Task: estimate the MACE-MPA-0 (machine-learned potential) result for In2Ge2ScGaTe6 in C2.
Answer: formation energy from the elements -0.39 eV atom⁻¹

Task: estimate the HSE06 result for Ca2MgTe3 in Immm, No. 71.
Answer: average volume per atom 30.4 Å^3/atom